Within LDA+U, Li2SrTiO4 in No. 121 (remark: without LO-TO splitting) is found to have a highest Γ-point phonon frequency of 700 cm^-1. Within PBEsol, PtNi3 in No. 166 (+4.5% shear strain between [1-100] and [0001]) (remark: without LO-TO splitting) is found to have a highest Γ-point phonon frequency of 298 cm^-1. Within optB88-vdW, FeO4 in No. 121 (at 6 GPa) (remark: without LO-TO splitting) is found to have a highest Γ-point phonon frequency of 946 cm^-1. LaV2CoIr in No. 63 was studied in r2SCAN (remark: without LO-TO splitting), where its highest Γ-point phonon frequency equals 333 cm^-1. potassium hexafluoroantimonate(V) in No. 148 was studied in SevenNet-0 (machine-learned potential) (remark: without LO-TO splitting), where its highest Γ-point phonon frequency equals 607 cm^-1. Within PET-OMAD-S (machine-learned potential), Ag2ZnSiS4 in I-42m (remark: without LO-TO splitting) is found to have a highest Γ-point phonon frequency of 497 cm^-1. InAl5P6 in No. 146 was studied in PBEsol (remark: without LO-TO splitting), where its highest Γ-point phonon frequency equals 439 cm^-1. In6AsPS4 in No. 12 was studied in PET-MAD-S 1.6 (machine-learned potential) (remark: without LO-TO splitting), where its highest Γ-point phonon frequency equals 234 cm^-1.